{"compound": "W2Al", "space_group": "P42/mnm, #136", "system": "+1% isotropic strain within the (110) plane", "method": "PET-OMat-S (machine-learned potential)", "mean atomic volume [Å3/atom]": 15.7}
{"compound": "Co3Cu2", "space_group": "C2/m, #12", "system": "+1.6% isotropic strain within the (100) plane", "method": "DFT-PBEsol", "lattice parameter a [Å]": 7.901, "length of lattice vector b [Å]": 3.553, "c lattice constant [Å]": 5.650, "volumetric mass density [g cm⁻³]": 9.183, "nearest-neighbor distance averaged over all atoms [Å]": 2.437, "minimum distance from Co to its nearest neighbors [Å]": 2.402}